DFT results

Ti2AlN (No. 194), Pd diffusion by exchange with a vacancy, replacing aluminum, with an aluminum-site vacancy as its partner by RPBE on r2SCAN geometries (remark: not checked against measurements) → solute–vacancy binding enthalpy at 0 K (positive when the pair is bound) -0.04 eV
PtAl2 (No. 225), Os diffusion by exchange with a vacancy, replacing aluminum, with an aluminum-site vacancy as its partner by r2SCAN meta-GGA (remark: not checked against measurements) → solute–vacancy binding enthalpy at 0 K (positive when the pair is bound) 0.98 eV
HfN (Fm-3m), Cd migration by the vacancy mechanism, on Hf's site, paired with a vacancy of Hf by optB86b-vdW on r2SCAN geometries (remark: not checked against measurements) → solute–vacancy binding enthalpy at 0 K (positive when the pair is bound) 0.04 eV
TiAl3 (No. 139), Be diffusion by exchange with a vacancy, replacing aluminum, with an aluminum-site vacancy as its partner by r2SCAN meta-GGA (remark: not checked against measurements; the host rearranges differently round the pair and the lone vacancy; in the lowest pair an atom of Ti has filled the Al vacancy and left its own site empty) → solute–vacancy binding enthalpy at 0 K (positive when the pair is bound) 0.11 eV
Ta (Im-3m), Ca migration by the vacancy mechanism, on Ta's site, paired with a vacancy of Ta by RPBE on r2SCAN geometries (remark: not checked against measurements; may not be converged with the cell's size) → solute–vacancy binding enthalpy at 0 K (positive when the pair is bound) 0.99 eV
ZrB2 (P6/mmm), Sc migration by the vacancy mechanism, on Zr's site, paired with a vacancy of Zr by r2SCAN meta-GGA (remark: not checked against measurements; may not be converged with the cell's size) → solute–vacancy binding enthalpy at 0 K (positive when the pair is bound) -0.19 eV
TiC (No. 225), Na diffusion by exchange with a vacancy, replacing titanium, with a titanium-site vacancy as its partner by r2SCAN meta-GGA (remark: not checked against measurements) → solute–vacancy binding enthalpy at 0 K (positive when the pair is bound) 2.30 eV
NbN (P-6m2), Rh migration by the vacancy mechanism, on N's site, paired with a vacancy of N by r2SCAN meta-GGA (remark: not checked against measurements) → solute–vacancy binding enthalpy at 0 K (positive when the pair is bound) 0.93 eV
ZrC (No. 225), Y diffusion by exchange with a vacancy, replacing zirconium, with a zirconium-site vacancy as its partner by r2SCAN meta-GGA (remark: not checked against measurements) → solute–vacancy binding enthalpy at 0 K (positive when the pair is bound) 0.67 eV
Nb4N3 (I4/mmm), La migration by the vacancy mechanism, on Nb's site, paired with a vacancy of Nb by r2SCAN meta-GGA (remark: not checked against measurements) → solute–vacancy binding enthalpy at 0 K (positive when the pair is bound) 0.11 eV
TiB2 (P6/mmm), Ta migration by the vacancy mechanism, on Ti's site, paired with a vacancy of Ti by optB86b-vdW on r2SCAN geometries (remark: not checked against measurements; may not be converged with the cell's size) → solute–vacancy binding enthalpy at 0 K (positive when the pair is bound) 0.28 eV
TiSi2 (No. 63), Sb diffusion by exchange with a vacancy, Si-site substitution plus Si vacancy, a < c < b cell convention by r2SCAN meta-GGA (remark: not checked against measurements) → solute–vacancy binding enthalpy at 0 K (positive when the pair is bound) 0.77 eV